Calculated properties

polar orthorhombic (Pca21) ZrO2 with Y on 6.25% of the cation sites and Nb on 6.25% of the cation sites, stress-free, one quasi-random Zr28Y2Nb2O64 cell / DFT (PBEsol) / mean static dielectric constant at fixed strain 27.4 / static dielectric constant along the long a axis at fixed strain 23.4 / static dielectric constant along b at fixed strain 30.1 / static k value along the polar c axis at fixed strain 28.6
diamond cubic Si in Fd-3m, interstitial Al, charge +1 / DFT (PBEsol) (remark: from a small supercell, whose images affect the defect strongly) / onsite force constant Φii of the aluminum atom along any direction 8.0 eV/Å²
amorphous SiO2 film with W(110) top and bottom electrodes and 1.8 × 10¹⁴ cm⁻² of extra oxygen, O atom (bonded to 1 Si at 1.67 Å and 1 W at 1.91 Å with an angle of 103°; 2.1 Å into the amorphous SiO2 from the electrode's outer plane) in a stack / LAK ΔSCF on r²SCAN geometries (remark: atoms' shifts narrowly missed their lab check; one small model of the interface; the stack has a lower, rebuilt form; the oxide's binding energies are probably too high) / O 1s binding energy relative to the Fermi level, calibrated to one measured line 530.06 eV
gas-phase reaction GeH3(NCO) → GeH2 + HNCO / transition-state theory on r²SCAN-D4//PBE0-D3(BJ) (remark: not checked against measurements) / log10 of the high-pressure-limit unimolecular rate constant k∞ in s⁻¹ at 200 °C -11.9 / log10 of the high-pressure-limit unimolecular rate constant k∞ in s⁻¹ at 300 °C -7.4 / log10 of the high-pressure-limit unimolecular rate constant k∞ in s⁻¹ at 400 °C -4.3
NH2* on NiSi(010) (Ni/Si termination, cell with b < a < c) / rev-vdW-DF2 / shortest adsorbate-to-substrate N–Si bond distance 1.94 Å / N–H bond distance in the adsorbate 1.03 Å
an O vacancy near the interface of SiO2 on Si0.75Ge0.25(001) strained to Si, 2.1 Å into the amorphous SiO2 from interface 2, at a site bonded to 2 Si / HSE06 hybrid DFT (remark: one site in one model) / total spin magnetization in charge state +2 0.00 μB / d_min(Si–Si) across the vacancy, q = +2 5.74 Å
amorphous Si3N4 surface with 4.3 NH2 nm⁻² and 4.3 NH nm⁻², RuO4 adsorbed on a full inhibitor layer of 2,2,6,6-tetramethyl-3,5-heptanedione (enol) (bound by Hthd + NH2* → C11H19O2* + NH3; 1.7 per nm²), 1.16 nm² surface unit cell / rev-vdW-DF2//r²SCAN+rVV10 (remark: not checked against measurements; its electronic state is in doubt; one patch of a glass that a learned potential made; the slab has a lower form) / non-dissociative adsorption energy (negative if bound) -0.50 eV
cubic InP in F-43m, cubic, B dopant on an In site (B_In), electrically neutral / r2SCAN meta-GGA / onsite force constant Φii of the boron atom along any direction 8.9 eV/Å²
an isolated pair of neutral Al and Pb atoms, lowest electronic state found, head-on collision, by centre-of-mass energy / scalar-relativistic LDA (remark: not checked against measurements) / closest-approach distance at 300 eV 0.823 Å / closest-approach distance at 1000 eV 0.578 Å / closest-approach distance at 3000 eV 0.4014 Å
clean Ru(0001) compared with amorphous HfO2 with an OH density of 6.7 nm⁻², initial uptake of HfCl4 after the inhibitor butylphosphonic acid (100 Pa; a full layer wherever it stays), precursor supplied at 10 Pa / transition-state theory on rev-vdW-DF2//r²SCAN+rVV10 (no better than guessing on published processes) (remark: this method missed its lab check on sticking probabilities; first steps on ideal surfaces, not a film's selectivity; one patch of a glass that a learned potential made; this approach missed its lab check on selectivity; uptake on HfO2 may be too high; uptake on Ru(0001) is rough) / log10(R_Ru(0001)/R_HfO2) for uptake at 150 °C -21.0 / log10(R_Ru(0001)/R_HfO2) for uptake at 250 °C -16.9
Al3Ti in I4/mmm, tetragonal, vacancy-mediated Mg diffusion, occupying the Al lattice site, associated with a missing Al atom / r2SCAN meta-GGA / net Bader charge of the Mg atom in the transition state 1.51 e / Mg magnetic moment at the saddle point 0.0 μB / relaxation volume at the saddle point 4.3 Å³ / shortest Mg-Al interatomic distance at the saddle point 2.72 Å / shortest Mg-Ti interatomic distance at the saddle point 2.88 Å
aniline adsorbed on α-cristobalite SiO2(101) with 4.9 single silanols per nm², not dissociated, surface concentration 0.61E14 cm-2 / r²SCAN+rVV10 (remark: this method missed its lab check) / electronic adsorption energy ΔE_ads, exothermic negative -0.85 eV
amorphous InGaZnO4 (cooled at 3 K/ps), O atom (bonded to 3 Ga; 3.97 Å from the defect) at interstitial H (charge -1; as a hydroxyl; nearest metals Ga at 2.4 Å, In at 2.4 Å, Zn at 2.4 Å, In at 2.7 Å and Ga at 3.4 Å) / HSE06 on r²SCAN geometries (remark: such values missed their lab check; a learned potential made the glass; metals trap two of the electrons, and in HSE06 such forms are almost never as stable as charge +1; includes a lasting rearrangement of the glass) / ¹⁷O C_Q 4.73 MHz
gas-phase dissociation TiCp(OMe)2⁺ → TiCp(OMe)⁺ + OCH3 / ωB97M-V//ωB97X-D3(BJ) (remark: not checked against measurements) / D(0 K) 3.77 eV
gaseous dicarbonyl(cyclopentadienyl)(ethyl)ruthenium (RuCpEt(CO)2), C atom (bonded to O and Ru; one of 2 alike), isolated molecule / HSE06 ΔSCF on r²SCAN+rVV10 geometries (remark: its lab check passed, but lacked some of these elements) / EB(C 1s) (E_vac = 0, calibrated to one experimental line) 293.11 eV / ΔBE(C 1s) vs. gas-phase CH4 (reference C bonded to 4 H) 2.27 eV
otherwise H-covered GaN(0001), with one Si atom in the nearest like top site that isn't bonded to the site, reaction NH2* + H* → NH3(g) (recombinative desorption) at two neighbouring top atoms (Ga-NH2 and Ga-H), H on three top atoms in four, 1.05 nm² cell / RPBE//r²SCAN+rVV10 (remark: r2SCAN+rVV10 missed its lab check on barriers; a higher saddle may lie on the way; the surface rearranged as it relaxed) / reaction barrier 1.58 eV / ΔE‡_rev (adsorbed products) 0.52 eV / effective energy barrier including the desorption step (largest climb from any state to any later state) 1.97 eV
cubic TeZn, In dopant on a Zn site (In_Zn) / r²SCAN+rVV10 (remark: this charge state isn't settled) / Bader charge of the In atom in charge state +1 0.85 e / Bader charge of the In atom in charge state -1 0.43 e
gaseous Mo(EtCp)2⁻, doublet, anion of: bis(ethylcyclopentadienyl)molybdenum / ωB97X-D3(BJ) / length of the shortest bond between central Mo and ligand C 2.242 Å / longest Mo(center)–C(ligand) distance 2.253 Å / EtCp-Mo-EtCp angle 179 degrees
amorphous MoO3 with 4.1 OH per nm² (a model of molybdenum's native oxide), bis(cyclopentadienyl)dimethylhafnium adsorbed, 1.46 nm² cell / transition-state theory on HSE06-D3(BJ)//r²SCAN+rVV10 (remark: not checked against measurements; one patch of a glass that a learned potential made) / molecular desorption activation energy from the local Arrhenius slope at 250 °C 0.83 eV / decadic logarithm of the molecular desorption rate constant in s⁻¹ at 150 °C 8.3 / decadic logarithm of the molecular desorption rate constant in s⁻¹ at 250 °C 10.2 / decadic logarithm of the molecular desorption rate constant in s⁻¹ at 350 °C 11.4 / decadic logarithm of the molecular desorption rate constant in s⁻¹ at 450 °C 12.3
Mo2N in I41/amd, tetragonal, Si dopant on a N site (Si_N), element-rich limits at μi = μi(pure element) or where a vacancy formation energy reaches zero, other compounds neglected / PBEsol on r²SCAN geometries (remark: not checked against measurements; the host's order may not be its lowest; the perfect host can distort, which makes this less sure) / defect formation energy of dissolved Si, Mo-rich chemical potentials, bulk Si reference 3.67 eV / defect formation energy of dissolved Si, N-rich chemical potentials, bulk Si reference 4.27 eV
freestanding Hf0.5Zr0.5O2 membrane with (001) faces and 6 cation layers, derived from the tetragonal P42/nmc polymorph, -3% equibiaxial strain, adsorbate-free, plane-by-plane Hf/Zr alternation, hkl relative to a 3.6 × 3.6 × 5.2 Å cell / r²SCAN+rVV10 (remark: not checked against measurements) / ⟨M–O⟩ bond length of 2-coordinated surface O atoms 2.00 Å / Bader partial charge averaged over surface oxygen atoms bridging 2 cations -1.26 e / ⟨M–O⟩ bond length of 4-coordinated surface O atoms 2.21 Å / Bader partial charge averaged over surface oxygen atoms bridging 4 cations -1.32 e
H-transfer step from adsorbed CH3CH2CH2 to the Ru(10-15) surface, CH3CH2CH2* → CH3CH2CH* + H* / harmonic transition-state theory on optB88-vdW//rev-vdW-DF2 (remark: the same calculation in rev-vdW-DF2 missed its lab check on barriers) / log10 of the forward rate constant in s⁻¹ at 200 °C 8.7 / log10 of the forward rate constant in s⁻¹ at 300 °C 9.5 / log10 of the forward rate constant in s⁻¹ at 400 °C 10.1 / common logarithm of the rate constant of the back reaction in s⁻¹ per site, at 300 °C and unit coverages 6.6
Ge at the Σ5 (210)[001] symmetric tilt grain boundary in bcc Mo, one solute atom per 0.89 nm² / r2SCAN meta-GGA (remark: not checked against measurements) / ΔE_seg,FS from substitutional bulk Mo, solute in as-cleaved position, negative if bound -2.34 eV
gaseous SiH(NHMe), name: hydrido(methylamido)silicon / ωB97M-V//ωB97X-D3(BJ) (remark: not checked against measurements; more diffuse functions might bind the anion more; the ion is at best metastable) / adiabatic electron affinity EA_ad -0.12 eV / first VDE of the corresponding monoanion 0.10 eV